Simulation summary

Crystal; Space group; System; Functional; Remark; Substitutional energy [eV]
moncheite (PtTe₂); -; Pt-site Ta, substitution level 1/9; HSE06; doubtful: it relaxed to a cell whose proportions differ from the given one's by over 8%; 1.32
Ga₃AlPSb₃; Amm2; Sb-site Si (next to 4 Ga), substitution level 1/12; r2SCAN+SOC; -; 0.71